Computed values

HSE06 run on TlCuTiTe3 in P21/m, (010) surface, 3.9 Å film finished: VBM depth below vacuum = 5.82 eV
r2SCAN-L run on orthorhombic Sr2Ni4Mg5Zn in Cmmm, orthorhombic finished: DOS near EF (about ±0.4 eV) = 0.558 states/eV per atom
r2SCAN+rVV10 run on orthorhombic HfSnGe2O8 in Cmmm, orthorhombic, (010) slab, 9.9 Å thick film finished: calculated band gap Eg = 2.08 eV
r2SCAN+rVV10 run on Ga6AlAs4Sb3 in P1, neutral As-on-Sb antisite (site 3 of 3), 28-atom cell, from the pure elements finished: formation enthalpy = -0.45 eV
r²SCAN run on monoclinic Y4GeBi2Te in P2/m, monoclinic finished: lattice parameter along the a axis = 7.575 Å, b-axis length = 4.360 Å, lattice parameter c = 7.580 Å
PBEsol run on tetragonal ordered In0.8Ga0.2P in I-4m2, tetragonal, (100) slab, 8.2 Å thick film finished: VBM depth below vacuum = 5.21 eV
PBEsol run on tetragonal Ru4Cu3Al7 in P4/mmm, tetragonal, Ga-on-Al substitution (site 3 of 4), Ga doping level: 14.3% finished: DOS near EF (about ±0.4 eV) = 0.364 states/eV per atom
HSE06 run on trigonal BaRuV2O8 in P-3m1, trigonal, (10-10) slab, 14.3 Å thick film finished: work function Φ = 4.63 eV
HSE06 run on tetragonal Sc3Au2Cu in P4/mmm, tetragonal, (110) slab, 9.4 Å thick film finished: calculated band gap Eg = 0.00 eV
PBEsol run on orthorhombic USi in Pnma, orthorhombic finished: lattice parameter along the a axis = 8.650 Å, b-axis length = 3.479 Å, lattice parameter c = 4.891 Å, ρ = 12.01 g/cm³, average nearest-neighbour interatomic distance = 2.627 Å, minimum interatomic distance = 2.394 Å; vs experiment: density = 10.4 g/cm³ (orthorhombic, theoretical density)
HSE06 run on monoclinic InGaTe3 in P2_1/c, monoclinic, (001) slab, 5.5 Å thick film finished: electron affinity = 3.75 eV
PET-OMat-S (machine-learned potential) run on tetragonal UFe2P2 in I4/mmm, tetragonal, Mn-on-Fe substitution, on 1 of 10 sublattice sites finished: substitutional energy = -0.06 eV
HSE06 run on orthorhombic Fe5Si in Cmmm, orthorhombic, (010) slab, 17.7 Å thick film (remark: doubtful: it includes the strain energy of another functional's geometry) finished: E_surf = 2.57 J m-2
PBEsol run on monoclinic BaPd2SnSb in P2_1/m, monoclinic, (010) slab, 9.3 Å thick film (remark: doubtful) finished: DOS near EF (about ±0.2 eV) = 0.677 states/eV per atom
PBEsol run on tetragonal Sc2Pt2In in P4/mbm, tetragonal, neutral Sc vacancy defect, 30-atom supercell finished: DOS near EF (about ±0.4 eV) = 0.620 states/eV per atom
r²SCAN run on monoclinic ScIn2AlN4 in P2/m, monoclinic, neutral In vacancy defect (site 1 of 2), 32-atom supercell finished: mean radial displacement of the defect's first coordination shell (positive outward) = 0.162 Å, greatest distance moved by any host atom = 0.180 Å
r2SCAN+SOC run on hexagonal Hf5AgSn3 in P6_3/mcm, hexagonal, Zr-on-Hf substitution (7-fold site), on 1 of 20 sublattice sites (remark: doubtful: it includes the strain energy of another functional's geometry) finished: substitutional energy = -0.37 eV
SOGGA run on monoclinic RuCoNi in C2/m, monoclinic, (100) slab, 15.7 Å thick film finished: DOS near EF (about ±0.2 eV) = 1.513 states/eV per atom, degree of spin polarisation around EF = -7.03 %, maximum local spin moment = 1.531 μB
HSE06 run on monoclinic Si2CN4 in Pc, monoclinic, Pd-on-Si substitution, on 1 of 8 sublattice sites (remark: doubtful: it includes the strain energy of another functional's geometry) finished: substitutional energy = 8.09 eV
HSE06 run on rhombohedral Bi8Te3 in R-3m, rhombohedral, Sn-on-Bi substitution (site 1 of 4), Sn doping level: 12.5% finished: calculated occupied-unoccupied gap = 0.000 eV
HSE06 run on NiAl in I41/amd finished: DOS near EF (about ±0.4 eV) = 0.173 states/eV per atom
N12-SX run on ordered Hg0.5Zn0.5S, (110)-oriented film, thickness ≈ 8 Å, indices referred to the ordered cell finished: VBM depth below vacuum = 6.29 eV
PBEsol run on monoclinic In3Al3P5Sb in Cm, monoclinic, neutral Li interstitial defect, 36-atom supercell, referenced to the pure elements (remark: doubtful) finished: formation enthalpy = 0.06 eV
PBEsol run on BaB2VO6 in R-3, Be substituting for B, 1 in 8 finished: substitutional energy = 0.31 eV